With hybrid DFT (HSE06), we obtain for Te substituting for S (site 2 of 2) in MgCu2SiS3Se in Cm (1 in 12) a calculated widest gap in the density of states around E_F of 2.434 eV and a calculated E_LUMO − E_HOMO of 2.434 eV.
Calculations on a substitutional lead impurity at the germanium site (PbGe) (site 1 of 6) in germanium disulfide in Pc, monoclinic (1 in 12) with GW (G₀W₀@r2SCAN) yield a calculated widest gap in the density of states around E_F of 2.632 eV and a calculated E_LUMO − E_HOMO of 2.632 eV. In experiments on undoped GeS2 (amorphous), the optical gap is 3.15 eV.
With AM05, we obtain for Ga substituting for Zn in LiNbO3-type ZnGeO3 in R3c (1 in 8) a calculated widest gap in the density of states around E_F of 1.477 eV and a calculated E_LUMO − E_HOMO of 0.000 eV.
Calculations on S substituting for O (next to 2 Al, 1 Mg and 1 Zn) in MgZnAl4O8 in R3m (1 in 16) with hybrid DFT (HSE06) yield a calculated widest gap in the density of states around E_F of 3.723 eV and a calculated E_LUMO − E_HOMO of 3.723 eV.
With hybrid DFT (HSE06), we obtain for a neutral silver interstitial defect (Ag_{i}) in N6Zn in P1, triclinic (28-atom cell) a calculated widest gap in the density of states around E_F of 1.747 eV, a calculated E_LUMO − E_HOMO of 1.377 eV, a total magnetization of the cell of 1 μ_B and a maximum site-projected spin moment of 0.196 μ_B.
Calculations on a substitutional antimony impurity at the silicon site (SbSi) in K2NiF4-type dicalcium silicate (1 in 5) with PBE0 yield a calculated widest gap in the density of states around E_F of 3.435 eV, a calculated E_LUMO − E_HOMO of 1.816 eV, a total magnetization of the cell of 1 μ_B and a maximum site-projected spin moment of 0.396 μ_B.
With RS-DDH, we obtain for Li2MnO6Te in C2, monoclinic a calculated widest gap in the density of states around E_F of 4.190 eV, a calculated E_LUMO − E_HOMO of 4.190 eV and a maximum site-projected spin moment of 2.919 μ_B.
Calculations on a substitutional potassium impurity at the strontium site (KSr) in H4MgSr in Cmc2_1, orthorhombic (12.5% K) with hybrid DFT (HSE06) yield a calculated widest gap in the density of states around E_F of 3.526 eV and a calculated E_LUMO − E_HOMO of 0.000 eV.
With hybrid DFT (HSE06), we obtain for Cl6CoTc in P-31m, trigonal a calculated widest gap in the density of states around E_F of 2.612 eV, a calculated E_LUMO − E_HOMO of 2.612 eV and a maximum site-projected spin moment of 2.626 μ_B.
With DD-RSH-CAM, we obtain for a substitutional bismuth impurity at the lead site (BiPb) in PTO in P2_1/m, monoclinic (1 in 6) a calculated widest gap in the density of states around E_F of 2.447 eV, a calculated E_LUMO − E_HOMO of 1.912 eV, a total magnetization of the cell of 1 μ_B and a maximum site-projected spin moment of 0.178 μ_B.
Calculations on Cd2Mg3S6Zn in P3m1, trigonal with hybrid DFT (HSE06) yield a calculated widest gap in the density of states around E_F of 2.817 eV and a calculated E_LUMO − E_HOMO of 2.817 eV.
Calculations on Ga4BAs5 in I-4 with mBJ yield a calculated widest gap in the density of states around E_F of 1.808 eV and a calculated E_LUMO − E_HOMO of 1.808 eV.
Calculations on As substituting for C (site 2 of 2) in Y2C3N6 in C2/m (1 in 9) with hybrid DFT (HSE06) yield a calculated widest gap in the density of states around E_F of 1.566 eV, a calculated E_LUMO − E_HOMO of 1.566 eV, a total magnetization of the cell of 1 μ_B and a maximum site-projected spin moment of 0.267 μ_B.
Calculations on 4H-germanium carbide with hybrid DFT (HSE06) yield a calculated widest gap in the density of states around E_F of 2.991 eV and a calculated E_LUMO − E_HOMO of 2.991 eV.
With hybrid DFT (HSE06), we obtain for a neutral Se-on-Mg antisite in MgAl2Se4 in P-42m (28-atom cell) a calculated widest gap in the density of states around E_F of 2.111 eV and a calculated E_LUMO − E_HOMO of 2.111 eV.
Calculations on a neutral lithium interstitial defect (Li_{i}) in BrH2I3Y2 in P3m1, trigonal (32-atom cell) with vdW-DF-cx yield a calculated widest gap in the density of states around E_F of 2.800 eV and a calculated E_LUMO − E_HOMO of 0.000 eV.
Calculations on a neutral oxygen vacancy (VO) (next to 1 Ti and 1 Zr) in O9Pb3TiZr2 in P3m1, trigonal (30-atom cell) with SCAN0 (remark: doubtful) yield a calculated widest gap in the density of states around E_F of 2.048 eV.
Calculations on CsCrTe2 in R-3m with hybrid DFT (HSE06) yield a calculated widest gap in the density of states around E_F of 0.836 eV, a calculated E_LUMO − E_HOMO of 0.836 eV and a maximum site-projected spin moment of 3.538 μ_B.
Calculations on magnesium boron nitride in P4/mmm, tetragonal with HSEsol yield a calculated widest gap in the density of states around E_F of 1.105 eV and a calculated E_LUMO − E_HOMO of 1.105 eV.
Calculations on Mg2S7SeZn6 in P3m1, trigonal with r2SCAN+D3(BJ)-ATM yield a calculated widest gap in the density of states around E_F of 2.285 eV and a calculated E_LUMO − E_HOMO of 2.285 eV.
With HISS, we obtain for BiLaRb2S4 in P2/m, monoclinic a calculated widest gap in the density of states around E_F of 2.880 eV and a calculated E_LUMO − E_HOMO of 2.880 eV.
With DFT (PBEsol), we obtain for Ge3STe2 in P1 a calculated widest gap in the density of states around E_F of 0.365 eV and a calculated E_LUMO − E_HOMO of 0.365 eV.
Calculations on a substitutional scandium impurity at the hafnium site (ScHf) (8-fold site) in GeHf3O8 in I-42m, tetragonal (1 in 12) with hybrid DFT (HSE06) yield a calculated widest gap in the density of states around E_F of 6.054 eV and a calculated E_LUMO − E_HOMO of 0.000 eV.
Calculations on a substitutional mercury impurity at the zinc site (HgZn) in chalcopyrite zinc silicon phosphide (1 in 10) with DFT (PBEsol) yield a calculated widest gap in the density of states around E_F of 1.184 eV and a calculated E_LUMO − E_HOMO of 1.184 eV. Measurements on undoped ZnSiP2 (chalcopyrite, I-42d) find a band gap of 2.1 eV.